When Ta substituting for Nb (site 3 of 5) in Nb14 Sn1 V1 (P4/mmm) (site fraction 1/28) is calculated with optB88-vdW (remark: doubtful: it includes the strain energy of another functional's geometry), the substitution energy is 0.05 eV. We ran r²SCAN+rVV10 on Co substituting for Cu (site 2 of 2) in Cu2 Mg1 Zn10 (P-1) (site fraction 1/4) and found that its substitution energy is 0.24 eV. We ran r²SCAN on Cu substituting for Zn in La3 Sr1 Zn2 (P4/mmm) (site fraction 1/8) (remark: doubtful: the cells may be in different spin or electronic states, so their differences needn't come from the stated change) and found that its substitution energy is 0.23 eV. When Si substituting for As in As3 C1 S3 Sc8 (R-3m) (site fraction 1/6) is calculated with r²SCAN+D3(BJ)-ATM (remark: doubtful: it includes the strain energy of another functional's geometry), the substitution energy is 1.85 eV. When Zr substituting for Ti (site 1 of 2) in ordered Hf0.2Ti0.8Se1.6Te0.4 (P-3m1) (site fraction 1/12) is calculated with PET-OMat-S (machine-learned potential) (remark: doubtful: it includes the strain energy of another functional's geometry), the substitution energy is -0.72 eV. We ran SCAN+rVV10 on Sn substituting for Zr in reidite (zirconium(IV) silicate) (I41/a) (site fraction 1/8) (remark: doubtful: it includes the strain energy of another functional's geometry) and found that its substitution energy is 6.82 eV. We ran PET-OMat-S (machine-learned potential) on Zn substituting for In (site 4 of 5) in In5Ga2As7 (Cm) (1 in 15) and found that its substitution energy is 0.32 eV. When Er substituting for Ir in iridium(IV) oxide (IrO2) (P42/mnm) (site fraction 1/8) is calculated with PBEsol, the substitution energy is -5.16 eV. When S substituting for P (site 5 of 5) in Ga5Al3P5As3 (Pm) (1 in 10) is calculated with PBEsol, the substitution energy is 0.15 eV. When Al substituting for Au in L12-ordered Au3Cu (site fraction 1/24) is calculated with PBEsol, the substitution energy is -0.98 eV. When Hf substituting for Nb in La3 Nb1 O7 (C2221) (site fraction 1/4) is calculated with PBEsol, the substitution energy is 0.34 eV. We ran r²SCAN on As substituting for Si in Al2SiSe (I-42d) (1 in 8) and found that its substitution energy is -0.43 eV. We ran r²SCAN+rVV10 on Ni substituting for Pd in Mg5Pd (P31m) (1 in 12) (remark: doubtful: it includes the strain energy of another functional's geometry) and found that its substitution energy is 1.60 eV. When N substituting for O (next to 2 Ta) in Ba2 O6 Ru1 Ta1 (P4/mmm) (site fraction 1/24) is calculated with r²SCAN+rVV10, the substitution energy is 3.63 eV. We ran PBEsol on Ag substituting for Pd in LaPdP (P63/mmc) (1 in 8) and found that its substitution energy is 1.46 eV. We ran HSE06 on Zr substituting for Ca in Ca2 Pd3 Zn1 (R-3m) (site fraction 1/8) and found that its substitution energy is 1.15 eV. When Gd substituting for In (4-fold site) in indium(II) telluride (InTe) (I4/mcm) (site fraction 1/16) is calculated with r²SCAN, the substitution energy is -2.14 eV. When Au substituting for Rh in Ir1 Rh1 Y2 (P4/mmm) (site fraction 1/8) is calculated with HSE06, the substitution energy is 0.48 eV. We ran HSE06 on Ba substituting for K (9-fold site) in K3Ni2F7 (I4/mmm) (1 in 6) (remark: not the ground state; doubtful: it includes the strain energy of another functional's geometry) and found that its substitution energy is -0.19 eV. We ran HSE06 on Ge substituting for Al in Al1 Nb1 Pd2 (P4/mmm) (site fraction 1/8) and found that its substitution energy is 1.44 eV. When Pb substituting for In in ordered Ag3In0.5Al0.5 (R-3) (site fraction 1/4) is calculated with PBEsol (remark: doubtful), the substitution energy is 0.62 eV. When Sn substituting for Mg in Mg1 Mo1 N2 (P63/mmc) (site fraction 1/8) is calculated with r²SCAN, the substitution energy is 6.20 eV. When Si substituting for Al in Al1 Hf1 Pt1 Rh1 (I-4m2) (site fraction 1/8) is calculated with AM05 (remark: doubtful: it includes the strain energy of another functional's geometry), the substitution energy is 0.66 eV. When Cd substituting for Ge in magnesium orthogermanate (Mg2GeO4) (Fd-3m) (site fraction 1/8) is calculated with PET-OMat-S (machine-learned potential), the substitution energy is 6.02 eV.